First-principles data

amorphous HfO2 with 6.7 F per nm², surface F atom (bonded to Hf; 1.8 Å below the adsorbate-free surface's top heavy atom) beside intact adsorbed Mo(CO)6, coverage 0.84 per nm² by HSE06 ΔSCF on r²SCAN+rVV10 geometries (remark: its lab check passed, but had no case like this; one small patch, and a learned potential made the glass; the surface is metastable, as it has a lower form) -> F 1s BE (vs. E_vac of the adsorbate-free surface, one-point calibration to experiment) 690.26 eV